First-principles data

Q: What does DFT (PBE) give for TaHfC<sub>2</sub> (P4/mmm)?
A: The Debye temperature from elastic constants is 564.9 K.

Q: What does DFT (PBEsol) give for alpha-NaOH (Cmcm) (biaxial ε<sub>∥</sub> = +4.5%, (001) plane)?
A: The theoretical bandgap energy is 2.65 eV.